Computed values

Crystal  System  Method  Remark  log10 of the unblocked reaction probability per gas-surface encounter at 300 °C (no blocking by the layer)
SiH3N(CH3)2* → N(CH3)2* + SiH3* on tetragonal MoSi2(112) (Si-terminated) with 14.5 F/nm² preadsorbed  surface cell area 1.24 nm²  harmonic transition-state theory on r2SCAN+rVV10//rev-vdW-DF2  the same calculation in rev-vdW-DF2 missed its lab check on clean surfaces' barriers; the layer has a lower arrangement that the search missed; the barrier may be too high, as the path starts above the reactants' lowest state; the surface itself rearranges; the layer rearranges into a higher form than its reference, and a lower one may exist; may include a further rebuilding of the surface; may be too fast, as any rise to the separated fragments isn't counted  -25.4